Calculated properties

formula & case & theory & remark & result \\
\hline
Ru(0001), with a full layer of H in fcc hollows & N atom (in a molecule with no bond to the surface; bonded to 2 C and Si) of intact adsorbed SiMe3(NEt2), coverage 0.99 per nm² & r2SCAN on r2SCAN+rVV10 geometries & at best metastable, as a reacted form is lower & ground-state Bader charge of N -1.53 e \\
amorphous HfO$_2$ bearing 6.7 OH groups per square nanometer & N atom (in C9H17N2Zr; bonded to 2 C and Zr, and to Hf of the surface) of the adsorbed product of the step O-H* + ZrCp(NMe2)3 → O-Zr(C5H5)(NMe2)2* + HNMe2, adsorbate coverage of 0.84 per nm² & r2SCAN on r2SCAN+rVV10 geometries & one small patch, and a learned potential made the glass; the product may have lower forms & ground-state Bader charge of N -1.28 e; q$_{Bader}$(N) with the core hole (hole charge included) -1.21 e; adsorbate's uptake of Bader electrons in response to core ionisation (overstates the charge transfer) 0.19 \\
amorphous ZrO2 between TiN(001) electrodes with 5.2 more O per nm² & added N atom (bonded to 1 Ti at 1.78 Å and 2 Zr at 2.09 to 2.15 Å; 2.0 Å into the amorphous ZrO2 from the electrode's outer plane) at N on O's site (2.0 Å into the amorphous ZrO2 from the electrode's outer plane) in a stack & r2SCAN meta-GGA & one small model of the interface & ground-state Bader charge of N -1.46 e; electron gain Δn at the core-hole site (bands within ~1 eV of E$_F$) 0.00 \\
bare β-Si$_3$N$_4$ (0001) surface & surface N atom (bonded to 2 Si, and to C of the adsorbate; 0.2 Å below the adsorbate-free surface's top heavy atom) beside reacted HCOOH (split into OH (on Si) and CHO (on N and Si)), adsorbate coverage of 0.67 per nm² & r2SCAN on r2SCAN+rVV10 geometries & the surface is metastable, as it has a lower form; other products may be lower; less sure, as electrons probably drifted into a level that the hole pulls down & q$_{Bader}$(N) with the core hole (hole charge included) -1.49 e \\
bare (10-10) face of AlN & N atom (in C10H24N3W; bonded to C and W, and to Al of the surface) of reacted W(NtBu)2(NMe2)2 (split into C10H24N3W (on Al and N) and C2H6N (on Al)), adsorbate coverage of 0.59 per nm² & r2SCAN on r2SCAN+rVV10 geometries & other products may be lower & ground-state Bader charge of N -1.40 e; q$_{Bader}$(N) with the core hole (hole charge included) -1.26 e; adsorbate's uptake of Bader electrons in response to core ionisation (overstates the charge transfer) 0.35 \\
OH-terminated anatase TiO$_2$(001) (4.7 terminal OH nm⁻²) & N atom (in C11H24N3Zr; bonded to 2 C and Zr; N-C 1.44 to 1.45 Å, N-Zr 2.02 Å) of reacted ZrCp(NMe2)3 (turned into C11H24N3Zr (with H from the slab, on O)), adsorbate coverage of 0.78 per nm² & r2SCAN on r2SCAN+rVV10 geometries & the real surface's full reconstruction is left out; other products may be lower & ground-state Bader charge of N -1.27 e; q$_{Bader}$(N) with the core hole (hole charge included) -1.19 e; adsorbate's uptake of Bader electrons in response to core ionisation (overstates the charge transfer) 0.10 \\
Si(100)-(2×1) with the dangling bond of every dimer atom saturated by one F & N atom (in C6H18N3Ti; bonded to 2 C and Ti; one of 3 alike) of reacted Ti(NMe2)4 (split into C6H18FN3Ti (with F from the slab, with no bond to the surface) and C2H6N (on Si)), adsorbate coverage of 0.85 per nm² & r2SCAN on r2SCAN+rVV10 geometries & other products may be lower & ground-state Bader charge of N -1.23 e; q$_{Bader}$(N) with the core hole (hole charge included) -1.17 e; adsorbate's uptake of Bader electrons in response to core ionisation (overstates the charge transfer) 0.13; CLS_max − CLS_min for N 1s over like atoms (initial state) 0.12 eV \\
bare (10-10) face of GaN & surface N atom (bonded to H and 3 Ga; level with the adsorbate-free surface's top heavy atom) beside reacted hexafluoroacetylacetone (enol) (split into C5HF6O2 (on Ga and N) and H (on N)), adsorbate coverage of 1.01 per nm² & r2SCAN on r2SCAN+rVV10 geometries & other products may be lower & ground-state Bader charge of N -1.50 e; q$_{Bader}$(N) with the core hole (hole charge included) -1.34 e \\